crystal; space group; experimental value; method; remark; result
tetragonal Mn3Ge; -; -; r2SCAN; -; "high-frequency edge of the phonon DOS 296 cm^-1; centroid of the phonon DOS 199 cm^-1; Debye temperature from the mean lattice vibrational frequency 382 K; maximum phonon gap 0 cm^-1; zero-point energy correction 37.0 meV atom⁻¹; mass-specific isochoric heat capacity at 298 K 0.388 J/(g K)"
SrPtIn; Pnma; -; r2SCAN; -; "high-frequency edge of the phonon DOS 160 cm^-1; centroid of the phonon DOS 99 cm^-1; Debye temperature from the mean lattice vibrational frequency 190 K; maximum phonon gap 0 cm^-1; zero-point energy correction 18.5 meV atom⁻¹; mass-specific isochoric heat capacity at 298 K 0.184 J/(g K)"
LiGa(SeO3)2; I-42d, tetragonal; -; r2SCAN; -; "high-frequency edge of the phonon DOS 856 cm^-1; highest long-wavelength LO phonon frequency ω_LO 856 cm^-1; centroid of the phonon DOS 384 cm^-1; Debye temperature from the mean lattice vibrational frequency 737 K; maximum phonon gap 109 cm^-1; zero-point energy correction 71.5 meV atom⁻¹"
BaAl2O(BO3)2; R32, rhombohedral; -; r2SCAN; -; "high-frequency edge of the phonon DOS 1407 cm^-1; highest long-wavelength LO phonon frequency ω_LO 1407 cm^-1; centroid of the phonon DOS 531 cm^-1; Debye temperature from the mean lattice vibrational frequency 1018 K; maximum phonon gap 285 cm^-1; zero-point energy correction 98.7 meV atom⁻¹"
Sc6WO12; R-3, rhombohedral; -; r2SCAN; -; "high-frequency edge of the phonon DOS 843 cm^-1; centroid of the phonon DOS 377 cm^-1; Debye temperature from the mean lattice vibrational frequency 723 K; maximum phonon gap 67 cm^-1; zero-point energy correction 70.1 meV atom⁻¹; mass-specific isochoric heat capacity at 298 K 0.551 J/(g K)"
Zr2Pd2GaBi; I-42d; -; r2SCAN; -; "high-frequency edge of the phonon DOS 225 cm^-1; highest long-wavelength LO phonon frequency ω_LO 225 cm^-1; centroid of the phonon DOS 147 cm^-1; Debye temperature from the mean lattice vibrational frequency 282 K; maximum phonon gap 0 cm^-1; zero-point energy correction 27.3 meV atom⁻¹"
ZnP; P-1, triclinic; -; r2SCAN; may be too low, without LO-TO splitting; high-frequency edge of the phonon DOS 422 cm^-1
monoclinic BaCO3; -; -; r2SCAN; -; "high-frequency edge of the phonon DOS 1522 cm^-1; highest long-wavelength LO phonon frequency ω_LO 1522 cm^-1; centroid of the phonon DOS 502 cm^-1; Debye temperature from the mean lattice vibrational frequency 962 K; maximum phonon gap 403 cm^-1; zero-point energy correction 93.3 meV atom⁻¹"
TlF; Pbcm; -; r²SCAN+rVV10; -; "high-frequency edge of the phonon DOS 345 cm^-1; highest long-wavelength LO phonon frequency ω_LO 344 cm^-1; centroid of the phonon DOS 120 cm^-1; Debye temperature from the mean lattice vibrational frequency 231 K; maximum phonon gap 0 cm^-1; zero-point energy correction 22.4 meV atom⁻¹"
SrCaMnGaO5; C2, monoclinic; -; r²SCAN+U; -; "high-frequency edge of the phonon DOS 772 cm^-1; centroid of the phonon DOS 324 cm^-1; Debye temperature from the mean lattice vibrational frequency 622 K; maximum phonon gap 14 cm^-1; zero-point energy correction 60.3 meV atom⁻¹; mass-specific isochoric heat capacity at 298 K 0.539 J/(g K)"
alpha-BiBr; -; -; r²SCAN+rVV10; -; "high-frequency edge of the phonon DOS 161 cm^-1; highest long-wavelength LO phonon frequency ω_LO 157 cm^-1; centroid of the phonon DOS 85 cm^-1; Debye temperature from the mean lattice vibrational frequency 163 K; maximum phonon gap 0 cm^-1; zero-point energy correction 15.8 meV atom⁻¹"
Gd2VO4(AsO4); I-4m2, tetragonal; -; r2SCAN; -; "high-frequency edge of the phonon DOS 944 cm^-1; highest long-wavelength LO phonon frequency ω_LO 936 cm^-1; centroid of the phonon DOS 380 cm^-1; Debye temperature from the mean lattice vibrational frequency 730 K; maximum phonon gap 262 cm^-1; zero-point energy correction 70.7 meV atom⁻¹"
PdF2-type MgF2; -; MgF2 (tetragonal, P42/mnm): Debye temperature 535 K (single crystal); r2SCAN; -; "high-frequency edge of the phonon DOS 608 cm^-1; highest long-wavelength LO phonon frequency ω_LO 608 cm^-1; centroid of the phonon DOS 321 cm^-1; Debye temperature from the mean lattice vibrational frequency 616 K; maximum phonon gap 0 cm^-1; zero-point energy correction 59.7 meV atom⁻¹"
Pr3WO6Cl3; P63/m, hexagonal; -; r2SCAN; -; "high-frequency edge of the phonon DOS 781 cm^-1; centroid of the phonon DOS 296 cm^-1; Debye temperature from the mean lattice vibrational frequency 567 K; maximum phonon gap 95 cm^-1; zero-point energy correction 55.0 meV atom⁻¹; mass-specific isochoric heat capacity at 298 K 0.329 J/(g K)"
12R-Ba4CeMn3O12; -; -; r²SCAN+U; -; "high-frequency edge of the phonon DOS 767 cm^-1; centroid of the phonon DOS 313 cm^-1; Debye temperature from the mean lattice vibrational frequency 600 K; maximum phonon gap 14 cm^-1; zero-point energy correction 58.1 meV atom⁻¹; mass-specific isochoric heat capacity at 298 K 0.383 J/(g K)"
YbAuSb; P63mc, hexagonal; -; r2SCAN; may be too low, without LO-TO splitting; high-frequency edge of the phonon DOS 155 cm^-1
Sn7GeO16; Immm, orthorhombic; -; r2SCAN; -; "high-frequency edge of the phonon DOS 791 cm^-1; centroid of the phonon DOS 391 cm^-1; Debye temperature from the mean lattice vibrational frequency 750 K; maximum phonon gap 48 cm^-1; zero-point energy correction 72.7 meV atom⁻¹; mass-specific isochoric heat capacity at 298 K 0.378 J/(g K)"
EuMg2Sb2; P-3m1, trigonal; -; r²SCAN+rVV10; may be too low, without LO-TO splitting; high-frequency edge of the phonon DOS 276 cm^-1
Bi4Te5S; Cm, monoclinic; -; r²SCAN+rVV10; -; "high-frequency edge of the phonon DOS 218 cm^-1; highest long-wavelength LO phonon frequency ω_LO 218 cm^-1; centroid of the phonon DOS 91 cm^-1; Debye temperature from the mean lattice vibrational frequency 174 K; maximum phonon gap 8 cm^-1; zero-point energy correction 16.9 meV atom⁻¹"
Cu3AsO4; I-42m; -; r2SCAN; "has imaginary modes; may be too low, without LO-TO splitting"; high-frequency edge of the phonon DOS 723 cm^-1
Rb2UO4; I4/mmm, tetragonal; -; r2SCAN; -; "high-frequency edge of the phonon DOS 780 cm^-1; highest long-wavelength LO phonon frequency ω_LO 766 cm^-1; centroid of the phonon DOS 240 cm^-1; Debye temperature from the mean lattice vibrational frequency 460 K; maximum phonon gap 8 cm^-1; zero-point energy correction 44.6 meV atom⁻¹"
Ca2Bi; I4/mmm, tetragonal; -; r²SCAN+rVV10; may be too low, without LO-TO splitting; high-frequency edge of the phonon DOS 241 cm^-1
Zr3GeO8; I-42m, tetragonal; -; r2SCAN; -; "high-frequency edge of the phonon DOS 799 cm^-1; highest long-wavelength LO phonon frequency ω_LO 798 cm^-1; centroid of the phonon DOS 392 cm^-1; Debye temperature from the mean lattice vibrational frequency 752 K; maximum phonon gap 7 cm^-1; zero-point energy correction 72.9 meV atom⁻¹"
Rb2K2HgSb2; R-3m, rhombohedral; -; r²SCAN+rVV10; -; "high-frequency edge of the phonon DOS 201 cm^-1; highest long-wavelength LO phonon frequency ω_LO 201 cm^-1; centroid of the phonon DOS 78 cm^-1; Debye temperature from the mean lattice vibrational frequency 149 K; maximum phonon gap 31 cm^-1; zero-point energy correction 14.5 meV atom⁻¹"
CdZn4Te4S; Imm2, orthorhombic; -; r²SCAN+rVV10; -; "high-frequency edge of the phonon DOS 319 cm^-1; highest long-wavelength LO phonon frequency ω_LO 319 cm^-1; centroid of the phonon DOS 138 cm^-1; Debye temperature from the mean lattice vibrational frequency 265 K; maximum phonon gap 42 cm^-1; zero-point energy correction 25.7 meV atom⁻¹"
barite-type BaSeO4; -; -; r2SCAN; -; "high-frequency edge of the phonon DOS 948 cm^-1; highest long-wavelength LO phonon frequency ω_LO 948 cm^-1"
La4Rh3; I-43d, cubic; -; r2SCAN; -; "high-frequency edge of the phonon DOS 142 cm^-1; centroid of the phonon DOS 79 cm^-1; Debye temperature from the mean lattice vibrational frequency 152 K; maximum phonon gap 0 cm^-1; zero-point energy correction 14.7 meV atom⁻¹; mass-specific isochoric heat capacity at 298 K 0.199 J/(g K)"
NaSbCl2F4; P42/m, tetragonal; -; r2SCAN; -; "high-frequency edge of the phonon DOS 631 cm^-1; highest long-wavelength LO phonon frequency ω_LO 631 cm^-1; centroid of the phonon DOS 243 cm^-1; Debye temperature from the mean lattice vibrational frequency 466 K; maximum phonon gap 131 cm^-1; zero-point energy correction 45.2 meV atom⁻¹"
RbSm2Ag3Se5; Cmcm; -; r²SCAN+rVV10; -; "high-frequency edge of the phonon DOS 199 cm^-1; highest long-wavelength LO phonon frequency ω_LO 199 cm^-1; centroid of the phonon DOS 110 cm^-1; Debye temperature from the mean lattice vibrational frequency 210 K; maximum phonon gap 8 cm^-1; zero-point energy correction 20.4 meV atom⁻¹"
Y3(SeO3)4F; P63, hexagonal; -; r2SCAN; -; "high-frequency edge of the phonon DOS 893 cm^-1; highest long-wavelength LO phonon frequency ω_LO 893 cm^-1; centroid of the phonon DOS 349 cm^-1; Debye temperature from the mean lattice vibrational frequency 670 K; maximum phonon gap 151 cm^-1; zero-point energy correction 65.0 meV atom⁻¹"
AgCd2InSe4; I-42m, tetragonal; -; r²SCAN+rVV10; -; "high-frequency edge of the phonon DOS 224 cm^-1; highest long-wavelength LO phonon frequency ω_LO 224 cm^-1; centroid of the phonon DOS 124 cm^-1; Debye temperature from the mean lattice vibrational frequency 237 K; maximum phonon gap 23 cm^-1; zero-point energy correction 23.0 meV atom⁻¹"
double perovskite Sr2YSbO6; -; -; r2SCAN; -; "high-frequency edge of the phonon DOS 743 cm^-1; centroid of the phonon DOS 312 cm^-1; Debye temperature from the mean lattice vibrational frequency 599 K; maximum phonon gap 74 cm^-1; zero-point energy correction 58.1 meV atom⁻¹; mass-specific isochoric heat capacity at 298 K 0.417 J/(g K)"